We ran MACE-MPA-0 (machine-learned potential) on an oxygen dopant on a nitrogen site (O<sub>N</sub>) (next to 4 In and 2 Y) in YIn<sub>3</sub>N<sub>4</sub> (space group Pm-3m) (1 out of 16) and found that its substitution energy is -3.61 eV.
When the (100) face of monoclinic GaAlO<sub>3</sub> (t<sub>film</sub> = 11.8 Å) is calculated with vdW-DF, the ionization potential is 7.02 eV.
We ran PET-MAD-S 1.6 (machine-learned potential) on Zr2CSe (space group R-3m) and found that its lowest optical phonon at the zone centre (negative if imaginary) is 157.0 cm⁻¹.
We ran PBEsol on the (110) face of Pt2Mo-type VNi<sub>2</sub> (t<sub>film</sub> = 4.1 Å) and found that its mean distance to the nearest neighbour is 2.324 Å, its distance between the film's outermost nuclei is 1.963 Å and its shortest distance between two atoms is 2.324 Å.